Simulation summary

| crystal | space group | case | theory | remark | result |
|---|---|---|---|---|---|
| monoclinic HfO2 | - | carbon–indium defect pair (C_O–In_Hf), charge 0, spin 1/2, on the O site with 3 Hf at a mean 2.08 Å, about C1 symmetry, nucleus: O with 2 Hf at 1.98 to 2.05 Å and 1 In at 2.16 Å, 2.78 Å from the atom with the most spin | PBEsol on HSE06 geometries | - | ¹⁷O isotropic hyperfine coupling constant -11.4 MHz; anisotropic part b of the ¹⁷O hyperfine interaction (A∥ = a_iso + 2b) -2.83 MHz; CQ(¹⁷O) -1.03 MHz; spin density integrated over the atom's Voronoi cell 0.020 electrons |
| HfZrO4 | Pc | Rh on Hf's site, polar orthorhombic phase, Hf and Zr in alternate (001) planes, charge 0, spin 1/2, about C1 symmetry, nucleus: O with 1 Rh at 1.94 Å and 2 Zr at 2.06 to 2.21 Å, 1.94 Å from the atom with the most spin | hybrid DFT (HSE06) | - | ¹⁷O isotropic hyperfine coupling constant -13.2 MHz; anisotropic part b of the ¹⁷O hyperfine interaction (A∥ = a_iso + 2b) -13.8 MHz; CQ(¹⁷O) -6.77 MHz; η 0.60; spin density integrated over the atom's Voronoi cell 0.066 electrons; local s-channel spin population (PAW-sphere projection) 0.002 electrons |
| α-Al2O3 | - | sodium-on-aluminum substitution, charge 0, spin 1, about C1 symmetry, nucleus: O with 4 Al at 1.87 to 2.03 Å, 2.18 Å from the atom with the most spin | r2SCAN on HSE06 geometries | in a test radical the isotropic part was over 25% off the all-electron value | ¹⁷O isotropic hyperfine coupling constant -29.1 MHz; anisotropic part b of the ¹⁷O hyperfine interaction (A∥ = a_iso + 2b) -22.3 MHz |